With r²SCAN, we obtain for MgZn3Se4 (I-42m, no. 121) a rms displacement at 298 K (Mg, c) of 0.115 Å, a rms displacement at 298 K (Mg, perpendicular to c) of 0.114 Å, a rms displacement at 298 K (Zn, c) of 0.114 Å, a rms displacement at 298 K (Zn, perpendicular to c) of 0.115 Å, a rms displacement at 298 K (Se, c) of 0.099 Å and a rms displacement at 298 K (Se, perpendicular to c) of 0.100 Å.
With r2SCAN+U, we obtain for Zn3Fe8GaO16 (Pm, no. 6) a rms displacement at 298 K (Zn, a) of 0.074 Å, a rms displacement at 298 K (Zn, b) of 0.073 Å, a rms displacement at 298 K (Zn, c) of 0.074 Å, a rms displacement at 298 K (Fe, a) of 0.071 Å, a rms displacement at 298 K (Fe, b) of 0.067 Å and a rms displacement at 298 K (Fe, c) of 0.069 Å.
With r²SCAN, we obtain for CaMgGe2O6 (C2/c) a rms displacement at 298 K (Ge, a) of 0.062 Å, a rms displacement at 298 K (Ge, b) of 0.068 Å, a rms displacement at 298 K (Ge, c) of 0.066 Å, a rms displacement at 298 K (O, a) of 0.081 Å, a rms displacement at 298 K (O, b) of 0.087 Å and a rms displacement at 298 K (O, c) of 0.083 Å.
Calculations on CoNiSi (Pnma, no. 62) with r²SCAN yield a rms displacement at 298 K (Si, a) of 0.080 Å, a rms displacement at 298 K (Si, b) of 0.061 Å and a rms displacement at 298 K (Si, c) of 0.069 Å.
With r2SCAN+rVV10, we obtain for AuInSe2 (P4_2/m, no. 84) a rms displacement at 298 K (Au, c) of 0.167 Å, a rms displacement at 298 K (Au, perpendicular to c) of 0.183 Å, a rms displacement at 298 K (In, c) of 0.137 Å, a rms displacement at 298 K (In, perpendicular to c) of 0.215 Å, a rms displacement at 298 K (Se, c) of 0.175 Å and a rms displacement at 298 K (Se, perpendicular to c) of 0.184 Å.
With r²SCAN, we obtain for SrCa4(PO4)3F (P63) a rms displacement at 298 K (Sr, c) of 0.067 Å, a rms displacement at 298 K (Sr, perpendicular to c) of 0.083 Å, a rms displacement at 298 K (Ca, c) of 0.082 Å, a rms displacement at 298 K (Ca, perpendicular to c) of 0.091 Å, a rms displacement at 298 K (P, c) of 0.070 Å and a rms displacement at 298 K (P, perpendicular to c) of 0.070 Å.
Calculations on PbHfS3 (Pnma, no. 62) with r2SCAN+rVV10 yield a rms displacement at 298 K (Pb, a) of 0.134 Å, a rms displacement at 298 K (Pb, b) of 0.112 Å, a rms displacement at 298 K (Pb, c) of 0.160 Å, a rms displacement at 298 K (Hf, a) of 0.104 Å, a rms displacement at 298 K (Hf, b) of 0.082 Å and a rms displacement at 298 K (Hf, c) of 0.101 Å.
With r²SCAN, we obtain for Sr4Cu2O7 (P2_1/c, no. 14) a rms displacement at 298 K (O, a) of 0.082 Å, a rms displacement at 298 K (O, b) of 0.092 Å and a rms displacement at 298 K (O, c) of 0.091 Å.